AuAl5S8 (space group F-43m)
functional: PBE+D4
directionally averaged hole effective mass (harmonic mean): 0.894 mₑ
Hill-averaged shear modulus GH: 35.82 GPa
Hill-averaged Young's modulus: 95.56 GPa
elastic modulus C11: 124.5 GPa
elastic modulus C12: 81.65 GPa

In4AlPAs4 (space group Cm), -3% biaxial strain parallel to (010)
functional: GGA-PBEsol
remark: doubtful: the gap is so narrow that the bands may be inverted
directionally averaged hole effective mass (harmonic mean): 0.062 mₑ

CaSrHf2O6 (space group P4/mmm)
functional: r²SCAN
remark: doubtful
directionally averaged hole effective mass (harmonic mean): 1.255 mₑ

PbZnS2 (space group Cm), +0.75% biaxial strain parallel to (010)
functional: GGA-PBEsol
directionally averaged hole effective mass (harmonic mean): 0.465 mₑ
strain energy: 0.156 meV atom⁻¹
average in-plane normal stress (+ tensile, − compressive): 0.479 GPa

TiSi3O8 (space group P3m1)
functional: GGA-PBEsol
directionally averaged hole effective mass (harmonic mean): 1.495 mₑ

cubic perovskite silver tantalate, -2% biaxial strain parallel to (001)
functional: DFT-LDA
remark: doubtful
directionally averaged hole effective mass (harmonic mean): 1.496 mₑ

ZrGeO4 (zirconium orthogermanate) (space group I41/a)
functional: GGA-PBEsol
remark: doubtful
directionally averaged hole effective mass (harmonic mean): 1.459 mₑ

Cs2ZrBr3I3 (space group R3m)
functional: r²SCAN
directionally averaged hole effective mass (harmonic mean): 0.820 mₑ

MoSTe, 2D slab, uniaxial strain of +2% parallel to the shortest primitive vector, no Poisson relaxation
functional: GGA-PBE
remark: doubtful
directionally averaged hole effective mass (harmonic mean): 3.049 mₑ

YScIn2N4 (space group Fmmm), +1.5% uniaxial strain along [010]
functional: vdW-DF
directionally averaged hole effective mass (harmonic mean): 0.514 mₑ
strain energy: 1.602 meV atom⁻¹
longitudinal stress in uniaxial tension (+) or compression (−): 2.361 GPa

AlTaO4 (aluminum orthotantalate) (space group Cmc21), +1.5% biaxial strain parallel to (001)
functional: GGA-PBEsol
remark: doubtful
directionally averaged hole effective mass (harmonic mean): 1.171 mₑ

SnGeSi2O8 (space group P1), -0.5% biaxial strain parallel to (001)
functional: DFT-LDA
directionally averaged hole effective mass (harmonic mean): 2.467 mₑ
strain energy: 0.099 meV atom⁻¹
average in-plane normal stress (+ tensile, − compressive): -0.225 GPa